trigonal Cd₃HgSeTe₃ (space group P3m1), point defect Sb_Te (next to 4 Cd), 1 in 12
functional: BEEF-vdW
substitutional energy: 1.50 eV

B3 magnesium selenide, point defect W_Mg, 1 in 27
functional: GGA-PBEsol
substitutional energy: 6.38 eV

PbZnSeTe, point defect In_Pb in a sheet, 1 in 9
functional: GGA-PBEsol
substitutional energy: 0.20 eV

tetragonal Ba₂Nb₅O₉ (barium niobium oxide) (space group P4/mmm), point defect W_Nb (5-fold site), 1 in 10
functional: GGA-PBEsol
substitutional energy: 1.87 eV

hexagonal Zn₃S₂Se (space group P6₃mc), point defect Ga_Zn (next to 3 S and 1 Se), 1 in 24
functional: PBEsol+D3(BJ)
remark: doubtful: it includes the strain energy of another functional's geometry
substitutional energy: 1.36 eV

TiV5Sn2 (space group P-4m2), Al substituting for Sn, 1 in 8
functional: HSE
substitutional energy: -0.21 eV

L11 PtCu (space group R-3m), Au substituting for Pt, 1 in 16
functional: SG4
remark: doubtful
substitutional energy: 0.39 eV

Sc4IrBi2 (space group C2/c), Cu substituting for Ir, 1 in 4
functional: r²SCAN
substitutional energy: 1.81 eV

MgTi2O4 (space group R3m), S substituting for O (site 4 of 4), 1 in 16
functional: GGA-PBEsol
substitutional energy: 3.94 eV

monoclinic La₃Co₂Ge₄ (lanthanum cobalt germanide) (space group C2/m), point defect Si_Ge (3-fold site), 1 in 12
functional: HSE
remark: doubtful: it includes the strain energy of another functional's geometry
substitutional energy: -0.14 eV

tetragonal Hf₃Ge₂ (hafnium germanide) (space group P4/mbm), point defect Cd_Ge, 1 in 12
functional: HSE
substitutional energy: 2.66 eV

monoclinic IrN₂ (iridium pernitride) (space group P2₁/c), point defect Cr_Ir, 1 in 16
functional: r2SCAN+rVV10
substitutional energy: -1.47 eV

monoclinic Sr₃CaRu₂O₉ (strontium calcium ruthenium oxide) (space group P2₁/c), point defect Ba_Sr (site 3 of 3), 1 in 12
functional: r²SCAN
remark: not the ground state
substitutional energy: 0.10 eV

rhombohedral Ba-Sr-Cu compound BaSr₂Cu (space group R3m), point defect Na_Sr (site 1 of 2), 1 in 14
functional: r²SCAN
substitutional energy: 0.65 eV

RhAl3 (space group P63/mmc), Ga substituting for Al (3-fold site), 1 in 24
functional: HSE
substitutional energy: 0.40 eV

tetragonal ordered InP₀.₅As₀.₅ (space group P4/mmm), point defect Se_As, 1 in 8
functional: PET-OMAD-S (machine-learned potential)
substitutional energy: -0.97 eV

gupeiite (triiron silicide), point defect Co_Si, 1 in 8
functional: optPBE-vdW
remark: doubtful: it includes the strain energy of another functional's geometry
substitutional energy: 1.36 eV

Mo₂GaC MAX phase, point defect Na_Mo, 1 in 16
functional: r²SCAN
substitutional energy: 1.10 eV

trigonal K₂BaTa₃O₉ (potassium barium tantalum oxide) (space group P-3m1), point defect W_Ta (site 2 of 2), 1 in 6
functional: HSE
remark: doubtful: it includes the strain energy of another functional's geometry
substitutional energy: 3.27 eV

double perovskite Ba₂CaReO₆ (space group Fm-3m), point defect La_Ba, 1 in 8
functional: OFR2
remark: doubtful: it includes the strain energy of another functional's geometry
substitutional energy: -0.47 eV

NbSe2 (space group P-6m2), Si substituting for Se (site 4 of 4), 1 in 24
functional: SevenNet-0 (machine-learned potential)
remark: doubtful: it includes the strain energy of another functional's geometry
substitutional energy: 2.22 eV

orthorhombic Ca₂SnO₄ (calcium orthostannate) (space group Pbam), point defect Na_Ca, 1 in 8
functional: HSE
remark: doubtful: it includes the strain energy of another functional's geometry
substitutional energy: 5.61 eV

BaNb7O9 (space group P4/mmm), C substituting for O (site 1 of 4), 1 in 18
functional: HSE
substitutional energy: 5.88 eV

tetragonal Ba-Ag-Zn compound Ba₄AgZn (space group P4/mmm), point defect Mg_Zn, 1 in 4
functional: r²SCAN
substitutional energy: 0.48 eV

rhombohedral BaTiO3 (space group R3m), Cd substituting for Ti, 1 in 7
functional: MACE-MPA-0 (machine-learned potential)
substitutional energy: 8.35 eV

Pd3PtGe2 (space group C2/c), Bi substituting for Ge, 1 in 8
functional: PET-OMAD-S (machine-learned potential)
substitutional energy: 0.96 eV

monoclinic SrCaPb₂Te₄ (strontium calcium lead telluride) (space group P2/m), point defect Al_Pb (site 1 of 2), 1 in 8
functional: vdW-DF
remark: doubtful: it includes the strain energy of another functional's geometry
substitutional energy: 1.34 eV

tetragonal Fe₅Si (iron silicide) (space group P4/mmm), point defect Ge_Si, 1 in 4
functional: PET-OMat-S (machine-learned potential)
substitutional energy: 0.94 eV

orthorhombic Ca₃InNSb₂ (space group Immm), point defect Ge_Sb, 1 in 10
functional: HSE
substitutional energy: 1.77 eV

trigonal Sc₅Sb₃S (space group P-31m), point defect N_S, 1 in 6
functional: optB88-vdW
remark: doubtful: it includes the strain energy of another functional's geometry
substitutional energy: 0.46 eV

monoclinic Sr₂VN₃ (strontium vanadium nitride) (space group C2/c), point defect Sn_V, 1 in 4
functional: HSE
remark: doubtful: it includes the strain energy of another functional's geometry
substitutional energy: 6.45 eV

TaWMo4Al2 (space group R-3m), Zr substituting for Ta, 1 in 4
functional: MS-PBEl
remark: doubtful: it includes the strain energy of another functional's geometry
substitutional energy: 0.56 eV